Simulation summary

compound; system; functional; remark; result
H-terminated Si₀.₅Ge₀.₅(100)-(2×1) surface with one H per dimer atom; etch step (*Ge)(*GeH)(*Si)SiH + HF(g) → (*Ge)(*Si)SiHF + *GeH2 (HF breaking the Si-Ge dimer bond), initial Si site coordination: 1 H at 1.49 Å + 1 Si at 2.36 Å + 2 Ge at 2.40/2.45 Å, A_cell = 1.22 nm²; ωB97M-V//r2SCAN+rVV10; "r2SCAN+rVV10 missed its lab check on barriers; one random arrangement of the alloy"; "energy barrier from the adsorbed state 1.62 eV; ETS − E_separated reactants 1.40 eV; activation energy of the reverse reaction 2.63 eV; largest cumulative energy rise between any state and a later one on the reaction pathway 1.62 eV"
gas-phase reaction TeBr → Te + Br; -; PBE0-D3(BJ); spin-orbit coupling is treated only roughly; "BDE at 298 K 229.2 kJ mol⁻¹; ΔrS(298 K, 1 bar) 94 J/(mol K)"
single titanium adatom on a bare AlN(10-10) surface; -; PBEsol; "the same calculation in r2SCAN+rVV10 missed its lab check on metal adatoms; the adatom is metastable, as it's lower once it enters or rearranges the surface"; energy change on adsorbing an isolated atom on the surface (negative if bound) -4.357 eV
the gas-phase dissociative ionization e⁻ + Ru(CO)4(NCMe) → Ru(CO)3(NCMe)⁺ + CO + 2 e⁻; NCMe: acetonitrile; r2SCAN-D4//ωB97X-D3(BJ); not checked against measurements; reaction threshold energy from thermochemistry at 0 K 8.05 eV